Calculated properties

[ωB97M-V without VV10//ωB97X-D3(BJ)] gaseous Al(tBu), name: (tert-butyl)aluminium (remark: not checked against measurements): mean static electronic polarisability = 14.5 Å^3
[r2SCAN with HSE06 band edges] ferroelectric LiTaO3 (space group R3c), Ga on Li's site, in the growth that favours it most, with chemical potentials relative to the elements of 0 eV for Ga and -2.09 eV for Li (remark: not checked against measurements): formation energy at the VBM for charge state +2 = -7.37 eV, formation energy at the VBM for charge state 0 = 2.69 eV, ΔHf (EF = E_VBM + Eg/2) = -1.93 eV
[optB88-vdW//r2SCAN+rVV10] bare Cu(111), reaction benzotriazole → C6H4N3* + H* (by C-H scission), 0.88 nm² cell (remark: not checked against measurements): reaction energy before product desorption, relative to the separated reactants = -0.30 eV
[r²SCAN] a-InGaZnO (In:Ga:Zn = 2:3:1) with one O atom replaced by N, O site originally coordinated by two Ga at 1.94 and 2.06 Å and two In at 2.23 and 2.37 Å (remark: a learned potential made the glass; not checked against measurements, and a related check on crystals missed; one site in one model): transition level ε(+/-) measured from the VBM = 0.79 eV
[LAK on r2SCAN geometries] amorphous InGaZnO4 quenched at 3 K/ps, In atom (bonded to 6 O at 2.07 to 2.25 Å), quenched structure 2, no defects (remark: such values missed their lab check, which had only other elements; a learned potential made the glass): ¹¹⁵In C_Q = -138 MHz
[transition-state theory on optB88-vdW//r2SCAN+rVV10] clean TiN(100), reaction thiophene → C4H3S* + H* (by C-H scission, on the surface's metal atoms), supercell area 1.16 nm², p_gas = 10 Pa (remark: r2SCAN+rVV10 missed its lab check on sticking probabilities): Ea(from adsorbed state, 250 °C) in the Arrhenius rate law = 1.61 eV, log k (base 10, k in s⁻¹) for the surface reaction from the adsorbed state at 250 °C = -0.7, lg(k_rev/s⁻¹), T = 250 °C = 5.6, log10 γ (γ = reaction probability per collision) at 250 °C = -9.1
[PBE0-D3(BJ)] gas-phase reaction CaMe2 → CaMe + Me: R(Ca-C_LG) in the reactant, LG = leaving group = 2.380 Å, total Wiberg-Mayer bond order to the dissociating ligand = 0.45, relaxed bond stiffness (inverse compliance) of the bond being cleaved = 104 N/m, total Bader charge of the departing ligand in the reactant complex = -0.76 e, electronic dissociation energy with fragments kept at their geometries in the reactant = 252 kJ mol⁻¹
[LDA] t-Hf0.5Zr0.5O2 (space group P42/nmc) co-doped with 12.5% La and 6.25% Si on cation sites plus 3.12% compensating V_O per O site, fully relaxed Hf13Zr13La4Si2O62 supercell, one special quasi-random structure (remark: not checked against measurements; the tetragonal cell is distorted, and is tetragonal only on average): shortest pseudocubic lattice parameter = 5.086 Å, second-longest pseudocubic lattice parameter = 5.131 Å, longest cell edge in the pseudocubic setting = 5.135 Å
[ωB97M-V/SMD//B3LYP-D4] the aqueous cleavage of the Sc-O bond of Sc(OH)2(H2O)-OSc(OH)2(H2O) (a cluster model of Sc2O3) by F⁻, 3 further explicit waters, etchant at 1 mol/L, a path on which the metal first binds the new group (remark: this method missed its lab check; includes the metal's uptake of water; the metal may hold too few waters; forms with a further bridge, which can be much lower, were left out): relative Gibbs energy of the pre-reactive complex (25 °C, separated reactants as zero) = -44.3 kJ mol⁻¹, ΔG‡(TS1) vs. separated reactants (Sc–F formation, 25 °C) = -5.0 kJ mol⁻¹, free energy at 25 °C of the intermediate with the bond unbroken and a new non-aqua ligand on the metal centre, relative to the isolated reactants = -82.2 kJ mol⁻¹, ΔG of TS2 vs. separated reactants (Sc–O cleavage, 25 °C) = -34.5 kJ mol⁻¹, Gibbs free energy change from the separated reactants to the product complex at 25 °C = -36.7 kJ mol⁻¹
[rev-vdW-DF2] reaction Ni(iPr-dad)2(g) + 2/3 Si3H8(g) → NiSi2(s) + 4 CH3C(CH2)NH2(g) + 2 C2H4(g) + 2/3 H2(g), iPr-dad: 1,4-diisopropyl-1,4-diazabutadiene (remark: this method missed its lab check, putting depositions too far uphill): ΔE_elec of reaction = 0.38 eV, free energy change of the reaction at 200 °C, 1 bar of each gas = -3.66 eV, free energy change of the reaction at 300 °C, 1 bar of each gas = -4.49 eV, free energy change of the reaction at 400 °C, 1 bar of each gas = -5.32 eV
[PBEsol] O-site vacancy in a stack of orthorhombic Hf0.5Zr0.5O2 between two TiN(111) contacts with O added at an areal density of 5.6 nm⁻², interface #2, 1.3 Å from the electrode's outermost atomic layer, first shell of 3 Ti and 1 Zr, 6.3×10¹³/cm² (remark: one site in one model): number of electrons the electrode gains from the defect, from Bader analysis = 0.77
[LAK on r2SCAN geometries] a-InGaZnO (In:Ga:Zn = 2:1:1), O atom (bonded to 1 In, 1 Ga and 1 Zn; 3.75 Å from the defect) at an O vacancy (charge +2; the missing O was bonded to 2 In and 2 Zn; nearest metals Zn at 1.8 Å, Zn at 2.1 Å, In at 2.3 Å, In at 2.7 Å and Ga at 3.3 Å) (remark: such values missed their lab check; a learned potential made the glass; includes a lasting rearrangement of the glass): ¹⁷O C_Q = 4.94 MHz
[binary-encounter-Bethe (BEB) theory on Hartree-Fock orbitals with an ωB97M-V threshold] gaseous BaH, name: barium monohydride (remark: not checked against measurements; too low, as an outer core shell is left out): total electron impact ionisation cross-section at 50 eV = 8.01 Å², total electron impact ionisation cross-section at 70 eV = 6.92 Å², total electron impact ionisation cross-section at 100 eV = 5.71 Å², total electron impact ionisation cross-section at 200 eV = 3.64 Å², total electron impact ionisation cross-section at 500 eV = 1.82 Å², total electron impact ionisation cross-section at 1000 eV = 1.03 Å²
[rev-vdW-DF2] adsorbed H atom on suspended monolayer GeS with the puckered, black-phosphorus-like structure (remark: not checked against measurements): formation energy for charge state q = 0, with H2 gas as the source = 1.17 eV
[r²SCAN] amorphous In-Ga-Zn oxide (In:Ga:Zn = 1:1:4), Ga atom (bonded to 4 O; 3.82 Å from the defect) at an O vacancy (charge +2; the missing O was bonded to 2 In and 2 Zn; nearest metals Zn at 2.4 Å, In at 2.4 Å, In at 2.4 Å, Zn at 2.9 Å and Zn at 3.4 Å) (remark: not checked against measurements; a learned potential made the glass; without the cell's charged background, about 0.2 eV higher per unit of positive charge; with the core hole its sign may differ): ΔEB(Ga 1s, initial state) with respect to the pristine-film Ga average = -0.19 eV, initial-state contribution to the Ga 1s binding energy shift, referenced to the same atom with no defect present = 0.01 eV
[r2SCAN-D4//ωB97X-D3(BJ)] reactant complex (RC) for the ligand-exchange reaction In(CH3)3 + Al(CH3)2Cl → In(CH3)2Cl + Al(CH3)3 in the gas phase, S = 0 (remark: not checked against measurements): H − H(separated reactants) at 298 K = -72.4 kJ mol⁻¹
[r²SCAN] rutile TiO2, (H_i–H_i) defect complex, charge +2, C1 symmetry, local vibrational mode: the 3rd highest of 4, a bend or wag of H across its bond to O (remark: the perfect host has unstable modes in r2SCAN): kinetic energy distribution (KED) fraction for one of the two H atoms in the defect = 0.93, fractional contribution to the kinetic energy of the mode from one oxygen atom located 0.98 Å from the defect hydrogen = 0.03, polar angle θ of the displacement relative to c (one H of the two in the defect) = 89 °
[r²SCAN] boron at the (11-21)[1-100] symmetric tilt grain boundary in hcp ruthenium, area per solute atom of 0.84 nm² (remark: only its sign was checked against measurements; the host has moments that may be an artifact): Rice-Wang ΔW_sep per solute, most favorable free-surface site on either side of the fracture (< 0 embrittling) = -1.55 eV, Δ(2γ_int), solute at its most stable site on either fracture surface = -0.30 J/m²
[HSE06-D3//r2SCAN+rVV10] atomic F adsorbed on α-cristobalite SiO2(101) with 4.9 Si-H per nm², 0.61 adsorbates per nm² (remark: not checked against measurements; at best metastable, as a reacted form is lower in r2SCAN+rVV10; a bond of the surface opens): adsorption energy, defined as E(adsorbate/surface) − E(surface) − E(free adsorbate) = -0.70 eV, adsorption energy with respect to 1/2 F2(g) = 0.07 eV
[ωB97X-D3(BJ)] gaseous GeH(OMe)⁻, doublet, anion of: hydrido(methoxo)germanium: Hirshfeld charge on Ge = -0.39 e, Hirshfeld charge on the terminal H atom bonded to the central Ge = -0.18 e, net Hirshfeld charge on the methoxide ligand = -0.43 e, Hirshfeld atomic spin population of germanium = 0.87, integrated spin density on the monoatomic H ligand of the central Ge (Hirshfeld partitioning) = 0.04, Hirshfeld spin population on the methoxy ligand = 0.10
[RPBE//r2SCAN+rVV10] hydroxylated MgO(111) surface (13.1 bridging OH per nm²) after substitution of 9.8 OH per nm² with Cl, reaction OH(surface) + HCl(g) → Cl(surface) + H2O(g), 0.92 nm² supercell (remark: not checked against measurements; a rebuilt layer, which a real surface needn't reach; this coverage is unstable against its neighbours, or a lower structure was missed): mean energy of reaction for building up this coverage from zero = 0.21 eV, coverage-averaged reaction energy, 6.6 nm⁻² → this coverage = 0.08 eV
[PBE0-D3(BJ)//ωB97X-D3(BJ)] gas-phase dissociative ionization e⁻ + SiEtCl3 → SiEtCl2 + Cl⁺ + 2 e⁻ (remark: not checked against measurements): reaction threshold energy from thermochemistry at 0 K = 17.66 eV
[r2SCAN-D4//ωB97X-D3(BJ)] gaseous SeH(SH), name: hydrido(sulfanyl)selenium (remark: not checked against measurements): IE_v = 9.50 eV, adiabatic ionization energy = 8.61 eV, adiabatic EA = 1.08 eV, negative-ion vertical detachment energy = 2.24 eV
[r2SCAN on HSE06 geometries] alpha-Al2O3 (space group R-3c), C on Al's site next to N on O's site, charge -1, spin 1/2, about C1 symmetry, nucleus: Al with 5 O at 1.87 to 1.99 Å and 1 N at 2.01 Å, 2.87 Å from the atom with the most spin (remark: this charge is never the stable one; the sign means little, as η is near 1): quadrupole coupling constant CQ(²⁷Al) = -3.23 MHz